Computed values

[DFT (r2SCAN)] Ti3Cu2 in I4/mmm: max. atomic moment = 0.82 μB, magnetic polarization J = 0.00 T, magnitude of the spin polarisation P at the Fermi energy = 0.00 %, energy change from FM to the most stable non-FM ordering = -8 meV per magnetic atom
[DFT (r2SCAN)] Ti9GeO20 in C2/m, (10-1) surface: surface energy per unit area = 0.62 J/m2
[r2SCAN+rVV10] HgSbP in P3m1: volume per atom = 23.9 Å³/atom
[DFT (r2SCAN)] C14 VBe2 in P63/mmc: K0 = 155 GPa